Computed values

α-Al2O3 in #167, oxygen interstitial, charge +1, spin 1/2, about C1 symmetry, nucleus: O with 4 Al at 1.87 to 2.03 Å, 3.47 Å from the atom with the most spin | PBEsol on HSE06 geometries | Fermi contact hyperfine coupling a_iso of ¹⁷O -5.69 MHz | ¹⁷O anisotropic hfi parameter (A∥ − a)/2 -4.80 MHz | ¹⁷O nuclear quadrupole coupling e²Qq/h 2.17 MHz | site spin magnetisation (Voronoi-cell integration) 0.028 electrons